DFT results

Task: estimate the the study of doping limits (r2SCAN+rVV10, against HSE06's band edges) result for orthorhombic Al2Se2S (No. 44).
Answer: p-type doping limit above the VBM 0.13 eV

Q: What does r2SCAN+rVV10 give for monoclinic Ga3SiCN3 (No. 6)?
A: The formation energy from the elements is -0.65 eV atom⁻¹.

Q: What does PBEsol give for hexagonal Co4LaB (No. 191)?
A: The shear modulus is 68 GPa and the Young's modulus is 180 GPa.

Experimentally, BaAg2GeS4 (I-42m) has a density of 4.898 g/cm³ (tetragonal, calculated from X-ray cell).
Q: What does r2SCAN give for BaAg2GeS4 (I-42m)?
A: The crystallographic density Dx is 4.85 g/cm³, the energy above the convex hull of competing phases is -33 meV atom⁻¹ and the E_coh per atom is 3.85 eV atom⁻¹.

Task: estimate the the study of a defect in HSE06 (with r2SCAN+rVV10's lattice and size correction) result for a native As interstitial in realgar (arsenic(II) sulfide).
Answer: HSE06 donor ionization energy 1.57 eV, EA − E_VBM of the defect (HSE06) 1.17 eV and deepest defect level from the nearest band edge (HSE06) 1.17 eV

Q: What does a learned potential give for pyrochlore Nb2Hg2O7 (pair: Hg Nb)?
A: The energy cost of the most favorable two-atom site exchange from a machine learning interatomic potential, in cells relaxed by that potential and not by DFT is 2.58 eV.

Task: estimate the r2SCAN+rVV10 result for tetragonal AgBaSF (No. 129).
Answer: net magnetic moment μ 0.00 μB/atom

Q: What does r2SCAN+rVV10 give for the (001) surface of orthorhombic AgNa2P (No. 63)?
A: The γ_surf is 0.71 J/m².

Q: What does r2SCAN give for monoclinic TaS5 (No. 11)?
A: The crystallographic density Dx is 4.21 g/cm³, the energy above the convex hull of competing phases is 100 meV atom⁻¹, the E_coh per atom is 4.32 eV atom⁻¹ and the total DOS at the Fermi energy is 0.27 per eV per atom.

Task: estimate the r2SCAN result for trigonal ordered Mg0.8Cd0.2Se (No. 156).
Answer: compression modulus 50 GPa

Task: estimate the r2SCAN result for the (102) surface of La20Ag3CuS32 (I-4).
Answer: γ_surf 0.65 J/m²

Task: estimate the r2SCAN result for the (01-13) surface of trigonal dizirconium carbide (No. 164).
Answer: γ_surf 1.75 J/m²